DFT results

Li$_3$Sc$_3$Ni$_2$Pb$_3$ [P3m1]
functional: DFT (r2SCAN)
net magnetization: 0.00 μB/atom

CsCoFeO$_4$ [P222$_1$]
functional: r2SCAN linear response, Monte Carlo
T_N (linear response): 1465 K

SiH2F2 [P41212]
functional: r2SCAN+D4
formation energy from the elements: -1.68 eV atom⁻¹

LiLaMgSb$_2$ [P3m1]
functional: DFT (r2SCAN)
net magnetization: 0.00 μB/atom

BiF$_3$ [P6$_3$/m]
functional: DFT (r2SCAN)
shear modulus G: 24 GPa
Young modulus: 63 GPa

KPF6 [R-3m]
functional: DFT (PBE)
formation energy from the elements: -2.77 eV atom⁻¹
experiment: KPF6 (phase not stated): formation enthalpy -2337 kJ/mol

AgBr [P63/mmc]
functional: hybrid DFT (HSE06)
computed band gap: 2.50 eV
experiment: AgBr (phase not stated): band gap 2.7 eV (single crystal, 4.2 K, indirect)

Mn$_2$MoO$_6$ [P312]
functional: r2SCAN+U
formation energy from the elements: -1.93 eV atom⁻¹